Calculated properties

* Ge/Si1−xGex (x = 0.46875) heterojunction, strained to Si0.53125Ge0.46875 (001): HSE06 + spin-orbit coupling CBM of Si0.53125Ge0.46875 relative to Ge -0.258 eV, VBM of Ge relative to Si0.53125Ge0.46875 0.557 eV, calculated bandgap of Ge 0.676 eV, calculated bandgap of Si0.53125Ge0.46875 0.975 eV
* In0.1875Al0.625Ga0.1875P/GaAs1−xPx (x = 0.6875) heterojunction, strained to GaAs (001): HSE06 + spin-orbit coupling CBM of GaAs0.3125P0.6875 relative to In0.1875Al0.625Ga0.1875P 0.215 eV, VBM of In0.1875Al0.625Ga0.1875P relative to GaAs0.3125P0.6875 -0.559 eV, calculated bandgap of In0.1875Al0.625Ga0.1875P 2.00 eV, calculated bandgap of GaAs0.3125P0.6875 1.66 eV
* Al0.0625Ga0.9375As0.375P0.625/In0.0625Al0.375Ga0.5625As0.125P0.875 heterojunction, strained to GaAs (001): HSE06 + spin-orbit coupling CBM of In0.0625Al0.375Ga0.5625As0.125P0.875 relative to Al0.0625Ga0.9375As0.375P0.625 -0.150 eV, VBM of Al0.0625Ga0.9375As0.375P0.625 relative to In0.0625Al0.375Ga0.5625As0.125P0.875 0.288 eV, calculated bandgap of Al0.0625Ga0.9375As0.375P0.625 1.71 eV, calculated bandgap of In0.0625Al0.375Ga0.5625As0.125P0.875 1.84 eV
* Al0.6875Ga0.3125As0.0625P0.8125Sb0.125/In0.0625Al0.4375Ga0.5P heterojunction, strained to GaAs (001): HSE06 + spin-orbit coupling CBM of In0.0625Al0.4375Ga0.5P relative to Al0.6875Ga0.3125As0.0625P0.8125Sb0.125 0.0458 eV, VBM of Al0.6875Ga0.3125As0.0625P0.8125Sb0.125 relative to In0.0625Al0.4375Ga0.5P 0.158 eV, calculated bandgap of Al0.6875Ga0.3125As0.0625P0.8125Sb0.125 1.64 eV, calculated bandgap of In0.0625Al0.4375Ga0.5P 1.85 eV
* In0.1875Al0.8125As0.5625P0.4375/GaAs on GaAs(001): HSE06 + spin-orbit coupling CBM of GaAs relative to In0.1875Al0.8125As0.5625P0.4375 -0.0574 eV, VBM of In0.1875Al0.8125As0.5625P0.4375 relative to GaAs -0.632 eV, calculated bandgap of In0.1875Al0.8125As0.5625P0.4375 1.99 eV, calculated bandgap of GaAs 1.30 eV
* Hg0.1875Zn0.25Cd0.4375Mg0.125Te/CdTe heterojunction, strained to Hg0.625Mg0.375Te (001): HSE06 + spin-orbit coupling CBM of CdTe relative to Hg0.1875Zn0.25Cd0.4375Mg0.125Te 0.0728 eV, VBM of Hg0.1875Zn0.25Cd0.4375Mg0.125Te relative to CdTe 0.0576 eV, calculated bandgap of Hg0.1875Zn0.25Cd0.4375Mg0.125Te 1.13 eV, calculated bandgap of CdTe 1.26 eV
* Si0.46875Ge0.40625Sn0.125/Ge heterojunction, strained to Ge (110): HSE06 + spin-orbit coupling CBM of Ge relative to Si0.46875Ge0.40625Sn0.125 0.122 eV, VBM of Si0.46875Ge0.40625Sn0.125 relative to Ge -0.194 eV, calculated bandgap of Si0.46875Ge0.40625Sn0.125 0.789 eV, calculated bandgap of Ge 0.716 eV
* Al0.9375Ga0.0625As/In0.5Al0.5As0.375P0.625 on In0.5Al0.5As0.375P0.625(001): HSE06 + spin-orbit coupling CBM of In0.5Al0.5As0.375P0.625 relative to Al0.9375Ga0.0625As 0.0873 eV, VBM of Al0.9375Ga0.0625As relative to In0.5Al0.5As0.375P0.625 0.0755 eV, calculated bandgap of Al0.9375Ga0.0625As 1.85 eV, calculated bandgap of In0.5Al0.5As0.375P0.625 2.02 eV